Simulation summary

r²SCAN+rVV10 predicts that triclinic CsK2SnBS5 [P-1] has a bulk modulus K of 15 GPa.
r²SCAN predicts that cubic Li2NiZnSb2 [F-43m] has a bulk modulus K of 63 GPa.
r²SCAN+rVV10 predicts that rhombohedral Hg4ZnTe5 [R3m] has a bulk modulus K of 44 GPa.
r²SCAN predicts that trigonal TiOs3Si2 [P-3m1] has a bulk modulus K of 306 GPa.
r²SCAN predicts that rhombohedral Na2SrGeSb2(PO4)6 [R3] has a bulk modulus K of 77 GPa.
r²SCAN+rVV10 predicts that rhombohedral Na2Y2Hg3 [R-3m] has a bulk modulus K of 41 GPa.
r²SCAN gives tetragonal Cs3ZnCl5 [I4/mcm] a bulk modulus K of 14 GPa.
r²SCAN gives monoclinic Ba16GdSc15O40 [Pm] a bulk modulus K of 103 GPa.
r²SCAN gives orthorhombic Ag2AuGe [Pmmn] a bulk modulus K of 104 GPa.
r²SCAN gives tetragonal CdZn2SiAs2S2 [P-4m2] a bulk modulus K of 72 GPa.
r²SCAN gives orthorhombic Sc3HfSn8 [C222] a bulk modulus K of 77 GPa.
PBEsol predicts that trigonal Ag4CdAl3 [P3m1] has a bulk modulus K of 101 GPa.
r²SCAN predicts that tetragonal Nb4AlSb2 [I4/mcm] has a bulk modulus K of 127 GPa.
PBEsol predicts that orthorhombic Hf4Ge2Si4SbTe [Amm2] has a bulk modulus K of 119 GPa.
r²SCAN gives quaternary Heusler MnCoNiGa a bulk modulus K of 180 GPa.
r²SCAN+rVV10 gives triclinic IrGe4As3 [P1] a bulk modulus K of 107 GPa.